First-principles data

CuZn(SeO3)2 (P21/c) was studied in r2SCAN+U, where its E above hull equals 38 meV atom⁻¹ and its density equals 5.46 g/cm³. MgZr$_{3}$Ru$_{2}$ (P4/mmm) was studied in r2SCAN, where its hyperbolic bandwidth equals 0.00 eV and its absorptive part ε$_{2}$ of the interband dielectric function averaged from 800 to 2500 nm equals 39. C8H10Cl2N6Zn (C2/c) was studied in r2SCAN+rVV10, where its m$_{e}$* along c equals 2.4 m0 and its m$_{e}$*[010] equals 2.8 m0. Within r2SCAN, Cu$_{4}$AgSn (F$\bar{4}$3m) is found to have a CIE 1976 lightness of 84, a redness (a*) of 3, a CIELAB b* (+ yellow, − blue) of 3 and a C*$_{ab}$ of 4. ErCd$_{2}$ (P6/mmm) was studied in r2SCAN, where its electric field gradient (EFG) V$_{zz}$ at cadmium nuclei equals 13.3 ×10²¹ V/m² and its η of the EFG at Cd equals 0.00. Within r2SCAN, ordered LaNi$_{2}$Ga$_{1.5}$Al$_{0.5}$ (P$\bar{4}$m2) is found to have an average Bader charge of La of 1.50 e, an average Bader charge of Ni of -0.91 e, an average Bader charge of Ga of -0.18 e and an average Bader charge of Al of 1.17 e. Within r2SCAN, BaSrSnO$_{4}$ (Cmcm) is found to have a m$_{e}$* along c of 0.37 m0, an electron effective mass along the a axis of 0.37 m0 and a m$_{e}$*[010] of 0.42 m0. La$_{2}$CuIn (Fm$\bar{3}$m) was studied in r2SCAN, where its La–Cu nearest-neighbor distance equals 3.33 angstrom and its La–In nearest-neighbor distance equals 3.33 angstrom. MoCoIr$_{2}$ (Cmcm) was studied in r2SCAN, where its calculated energy band gap equals 0.00 eV. alpha-Eu$_{2}$GeS$_{4}$ was studied in r2SCAN, where its Eu 5d orbital occupancy per atom equals 1.3, its Eu 4f orbital occupancy per atom equals 6.9, its Eu 4f-band center vs. VBM (occupied states) equals -0.20 eV, its Ge 4s orbital occupancy per atom equals 1.1, its Ge 4s-band center vs. VBM (occupied states) equals -11.85 eV and its Ge 4p orbital occupancy per atom equals 2.2. PMCA Cu$_{2}$ZnSnS$_{4}$ was studied in r2SCAN, where its size of the S NMR quadrupolar coupling C$_{Q}$ equals 18.4 MHz and its frequency of the uppermost S NQR line equals 9.37 MHz. Within r2SCAN, K$_{3}$SnF$_{7}$ (Cm) is found to have a non-SOC r2SCAN band gap of 5.18 eV. Within r2SCAN, Pt$_{3}$Sn$_{2}$ (Cmcm) is found to have a R at λ = 450 nm of 53 %, a R at λ = 550 nm of 51 %, a R at λ = 633 nm of 55 % and a R at λ = 650 nm of 56 %. Sc$_{11}$Ir$_{4}$Sn$_{9}$ (Cmmm) was studied in r2SCAN, where its Sc 3d orbital occupancy per atom equals 1.9, its occupied Sc 3d band centre relative to E$_{F}$ equals -2.27 eV, its Ir 5d orbital occupancy per atom equals 8.1, its occupied Ir 5d band centre relative to E$_{F}$ equals -2.96 eV, its Sn 5s orbital occupancy per atom equals 1.4 and its occupied Sn 5s band centre relative to E$_{F}$ equals -8.04 eV. Within r2SCAN+rVV10, Sn$_{3}$Te$_{2}$Se (Immm) is found to have an average Bader charge of Sn of 0.76 e, an average Bader charge of Te of -0.69 e and an average Bader charge of Se of -0.89 e. Within r2SCAN+U shifted to the HSE06 gap, Sr$_{2}$TaVO$_{6}$ (I4/m) is found to have a n$_{⊥c}$ (λ = 589 nm) of 2.18 and an index of refraction along c at a wavelength of 589 nm of 2.16. Ba$_{3}$PtP (P2$_{1}$/c) was studied in HSE06, where its calculated energy band gap equals 0.00 eV. Sr$_{2}$Ag$_{3}$Ga$_{5}$ (P$\bar{4}$m2) was studied in r2SCAN, where its average Bader charge of Sr equals 1.40 e, its average Bader charge of Ag equals -0.50 e and its average Bader charge of Ga equals -0.26 e. Ti2PS10 (P21212) was studied in r2SCAN+rVV10, where its P–S nearest-neighbor distance equals 2.00 angstrom, its S–S nearest-neighbor distance equals 2.04 angstrom and its Ti–S nearest-neighbor distance equals 2.44 angstrom. La3Au2Ga9 (Immm) was studied in r2SCAN, where its N(E$_{F}$) equals 0.37 per eV per atom. Within r2SCAN+U, RbCr(PO$_{4}$)$_{2}$ (P$\bar{3}$) is found to have a magnetization M of 0.08 Bohr magnetons per atom. Rb3NdV2O8 (P-3m1) was studied in r2SCAN shifted to the HSE06 gap, where its long-wavelength refractive index equals 1.82, its ion-clamped dielectric constant equals 3.30, its refractive index n (λ = 589 nm) equals 1.85, its long-wavelength Δn equals 0.053, its birefringence value (Δn) at λ = 589 nm equals 0.056 and its constringence equals 30. The 193Ir Mössbauer effect in K$_{3}$Na$_{2}$IrO$_{6}$ (C2/m) was studied in r2SCAN, where its δ(Ir) relative to metallic Ir equals 1.50 mm/s. LiY$_{2}$AlO (P4/mmm) was studied in r2SCAN, where its CIE 1976 lightness equals 72, its redness (a*) equals 1, its CIELAB b* (+ yellow, − blue) equals 5 and its C*$_{ab}$ equals 5.